{"formula": "hydroxylated monoclinic HfO2(-111), with 2.3 terminal OH and 2.3 bridging OH per nm²", "case": "C atom (in C10H24MoN3; bonded to 3 H and C; 3.7 Å above the adsorbate-free surface's top heavy atom; one of 3 alike) of the adsorbed product of the step O-H* + Mo(NtBu)2(NMe2)2 → O-Mo(NtBu)2(NMe2)* + HNMe2, coverage 0.76 per nm²", "xc": "HSE06 ΔSCF on r2SCAN+rVV10 geometries", "remark": "not checked against measurements; the product may have lower forms", "core-level C 1s binding-energy shift (relative to C bonded to 3 H and C in gaseous Mo(NtBu)2(NMe2)2) [eV]": 0.32}
{"formula": "one Au atom on free-standing graphene with a divacancy whose 4 rim atoms are replaced by O", "case": "where it lands", "xc": "r2SCAN+rVV10", "remark": "this method missed its lab check", "distance from the sheet's mid-plane [Å]": 2.35}
{"formula": "3C-CSi", "case": "substitutional Cu impurity at the C site (CuC), net charge +3, off-centre Cu in the optimised geometry, akin to an interstitial with an adjacent vacancy", "xc": "r2SCAN + T-matrix", "remark": "not checked against measurements; the defect's scattering is probably a little low; a weak resonance can come from the cell's size", "resonant phonon-scattering frequency [THz]": 3.8}
{"formula": "the reaction cyclo[CH2CH2CH2CH2CH2CH2CH2CH2]* → cyclo[CH2CH2CH2CH2CH2CH2CH2CH]* + H* on Si-terminated PtSi(011) (axes b < a < c)", "xc": "r2SCAN+rVV10//rev-vdW-DF2", "remark": "not checked against measurements", "reaction energy (each species adsorbed separately) [eV]": -1.29}
{"formula": "OZn", "sg": "P6₃mc, No. 186", "case": "B4 structure, fully relaxed (pure) shear in the (112̄2)[1̄1̄23] system", "xc": "DFT-PBEsol", "remark": "the same calculation in r2SCAN missed its lab check", "ideal shear strength (first peak of the true stress) [GPa]": 7.45}
{"formula": "iPr-dad adsorbed on Al/Co-terminated CoAl(110)", "case": "iPr-dad: 1,4-diisopropyl-1,4-diazabutadiene", "xc": "detailed balance with unit sticking on optB88-vdW//rev-vdW-DF2", "remark": "the same calculation in rev-vdW-DF2 missed its lab check on binding energies", "log10 of the desorption rate constant in s⁻¹ (200 °C)": -13.6, "log10 of the desorption rate constant in s⁻¹ (300 °C)": -7.8, "log10 of the desorption rate constant in s⁻¹ (400 °C)": -3.7}
{"formula": "InGaZnO₄ (amorphous)", "case": "O atom (neighbours Zn at 1.92 Å (which has 4 O), In at 2.08 Å (5 O), In at 2.08 Å (5 O); 3.91 Å from the defect) at an O vacancy (charge 0; the missing O was bonded to 2 In and 2 Zn; nearest metals In at 1.4 Å, Zn at 1.8 Å, In at 2.4 Å, Zn at 2.8 Å and In at 3.8 Å)", "xc": "DFT-r2SCAN", "remark": "such values missed their lab check; a learned potential made the glass", "quadrupole coupling C_Q of ¹⁷O [MHz]": -2.92, "field-gradient asymmetry η": 0.46}
{"formula": "B1-phase AlN with In occupying 16.7% of cation sites", "case": "fully relaxed Al₄₀In₈N₄₈ supercell, one special quasi-random structure", "xc": "DFT (LDA)", "remark": "the same calculation in r2SCAN+rVV10 missed its lab check", "energy relative to the wurtzite phase [meV per formula unit]": 368.5}
{"formula": "gaseous TiI4", "case": "10 Pa in 100 Pa of N2", "xc": "r2SCAN-D4//PBE0-D3(BJ)", "remark": "not checked against measurements", "log10 of the equilibrium fraction of formula units that are monomers (100 °C)": 0.0, "log10 of the equilibrium fraction of formula units that are monomers (200 °C)": 0.0, "log10 of the equilibrium fraction of formula units that are monomers (300 °C)": 0.0, "log10 of the equilibrium fraction of formula units that are monomers (400 °C)": 0.0}
{"formula": "the second transition state in the aqueous cleavage of the Si-O bond of Si(OH)3-OC2H5 (a cluster model of deposited SiO2) by HF2⁻", "case": "3 further explicit waters, etchant at 1 mol/L, associative path; at this point: 2 H transfers", "xc": "ωB97M-V/SMD//B3LYP-D4", "Si-O Wiberg bond order (bond to the leaving group)": 0.47, "intrinsic atomic orbital charge on the central Si [e]": 1.90, "intrinsic atomic orbital charge on the leaving O [e]": -0.64}
{"formula": "diamond (Fd-3m) with B_C defects at a concentration of 2.8×10²¹ cm⁻³ (site fraction 1.56%)", "case": "periodically repeated neutral dopants, lattice constants fixed at the undoped r2SCAN values, no SOC", "xc": "DFT-r2SCAN", "remark": "the same calculation in HSE06 missed its lab check", "optical effective mass (undoped host with as many holes in rigid bands) [m_e]": 0.518, "unscreened plasma energy (undoped host with as many holes in rigid bands) [eV]": 2.72}
{"formula": "surface reaction CHOH* → HCO* + H* on the Ni-terminated δ-Ni₂Si(100) surface (axes b < a < c)", "xc": "rev-vdW-DF2", "remark": "this method missed its lab check", "activation barrier from the adsorbed reactant [eV]": 0.52}
{"formula": "pair of neutral F and Al atoms in vacuum", "case": "lowest electronic state obtained, classical binary collision, repulsive part of the potential only, fluorine on aluminum at rest, incident energy in the lab frame", "xc": "scalar-relativistic r2SCAN", "remark": "not checked against measurements", "nuclear stopping cross section (at 170 eV) [eV Å²]": 175, "nuclear stopping cross section (at 511 eV) [eV Å²]": 273, "nuclear stopping cross section (at 1704 eV) [eV Å²]": 375, "nuclear stopping cross section (at 5112 eV) [eV Å²]": 447}
{"formula": "SiO₂ layer on Si(110)", "case": "Si dangling bond (backed by three Si, a centre of the Pb family) with added F near the interface, 0.8 Å on the silicon side of interface no. 2", "xc": "HISS", "remark": "one site in one model; the site was built around H, so may be tight; a lower structure may be missing; not checked against measurements", "passivation reaction energy (negative if exothermic) exchanging atoms with F2 molecules (Fermi level at mid-gap of Si) [eV]": -4.82, "passivation reaction energy (negative if exothermic) from HF, releasing 1/2 H2 (Fermi level at mid-gap of Si) [eV]": -1.78}
{"formula": "interstitial H near the interface of pseudomorphic Si0.75Ge0.25 on Si(001)", "case": "6.8 Å into the Si from interface 1, bonded to 2 Si at charge +1, bonded to 1 Si at charge -1", "xc": "DFT-HSE06", "remark": "one site in one model; this method missed its lab check", "effective correlation energy U (charge 0) [eV]": -0.29}
{"formula": "gaseous GaMe3(OMe2)⁺", "case": "doublet, cation of: (dimethyl ether)trimethylgallium", "xc": "ωB97X-D3(BJ)", "shortest Ga-C distance (center to ligand) [Å]": 1.941, "longest Ga-C distance (center to ligand) [Å]": 2.407, "Ga-O distance [Å]": 2.020, "smallest C-Ga-C angle [degrees]": 99, "largest C-Ga-C angle [degrees]": 142, "smallest C-Ga-O angle [degrees]": 94}